tetragonal MgAg2SiTe4 (space group I-4) was studied in WC, where its electron effective mass m* equals 0.10 m0.

Within PET-OMAD-S (machine-learned potential), cubic TiNi2 (space group Fd-3m) (-0.8% uniaxial strain parallel to [001]) is found to have a cell volume per atom of 12.1 Å3/atom.